diamond (100) surface, initially bare with (2×1) symmetric dimers, with 23.7 × 10¹⁴ F atoms/cm² adsorbed, surface area of 1.01 nm² per cell; r2SCAN+rVV10 (remark: a rebuilt layer, which a real surface needn't reach; from a provisional projection; r2SCAN+rVV10's magnetism here may be an artefact); mean F-C ICOHP for added fluorine bonded to 1 C -13.04 eV; average F–C ICOBI of added F atoms coordinated to 1 C 0.92